According to vdW-DF-C09, the IrSi2(111) surface (Fm-3m) (13.1 Å slab) has a mean density of states in a window of roughly ±0.2 eV centred on EF of 0.458 states/eV per atom. At the LDA level, the hcp rhenium(11-20) surface (P63/mmc) (6.9 Å slab) shows a mean density of states in a window of roughly ±0.2 eV centred on EF of 0.992 states/eV per atom. According to PBE, the cubic zirconium carbide(001) surface (7.1 Å slab) has a mean density of states in a window of roughly ±0.2 eV centred on EF of 0.183 states/eV per atom. According to PBEsol, a (0001) film of Ti (about 12 Å thick) has a mean density of states in a window of roughly ±0.2 eV centred on EF of 1.415 states/eV per atom. According to PBEsol, the W6Mo(110) surface (C2/m) (8.6 Å slab) has a mean density of states in a window of roughly ±0.2 eV centred on EF of 0.783 states/eV per atom. According to WC, ordered NbAs0.5P0.5 (Imm2) (remark: doubtful) has a mean density of states in a window of roughly ±0.2 eV centred on EF of 0.177 states/eV per atom and a Fermi velocity averaged over the Fermi surface of 3.093 10⁵ m/s. According to PW91, the hcp cobalt(0001) surface (18.1 Å slab) has a mean density of states in a window of roughly ±0.2 eV centred on EF of 0.923 states/eV per atom, a spin polarization ratio near the Fermi energy of -66.33 % and a maximum site-projected spin moment of 1.684 μB. At the LDA level, the MnP-type palladium monosilicide(001) surface (9.1 Å slab) shows a mean density of states in a window of roughly ±0.2 eV centred on EF of 0.472 states/eV per atom.